Simulation summary

1. gallium arsenide (GaAs) [F$\bar{4}$3m, no. 216], C_Ga at the Ga core of the Lomer edge dislocation, Burgers vector 1/2⟨110⟩, line along ⟨110⟩, glide plane (001), core structure: 5/7 ring, one defect per 16.0 Å of line: r2SCAN (remark: this method missed its lab check in Si; includes the potential of a charged line, which depends on the cell; the crystal between the cell's cores is strongly sheared) segregation energy to the dislocation with E$_{F}$ at VBM + 0.24 eV, sign chosen so that positive means attraction 2.16 eV, segregation energy to the dislocation with E$_{F}$ at VBM + 0.37 eV, sign chosen so that positive means attraction 2.16 eV
2. silicon (Si) [Fd$\bar{3}$m, no. 227], Ru dopant on the Si lattice site at the Shockley partial with 90° between its line and Burgers vector, Burgers vector 1/6⟨112⟩, line along ⟨110⟩, glide plane (111), core structure: glide set, with the double-period reconstruction, one defect per 15.4 Å of line: r2SCAN (remark: this method missed its lab check) dislocation binding energy with the Fermi level at the middle of the band gap, positive if attractive, defect charge 0 in the bulk and -1 at the dislocation core 0.25 eV, defect–dislocation binding energy for q = 0, positive for attraction 0.21 eV
3. silicon carbide (SiC) [P6$_{3}$mc, no. 186], helium interstitial at the 90-degree C-core basal-plane Shockley partial, 4H polytype, Burgers vector 1/3⟨1-100⟩, line along ⟨11-20⟩, glide plane (0001), core structure: glide set, with the double-period reconstruction, one defect per 12.3 Å of line: HSE06 on r²SCAN geometries (remark: the same calculation in r2SCAN missed its lab check in Si) defect–dislocation binding energy for q = 0, positive for attraction 0.61 eV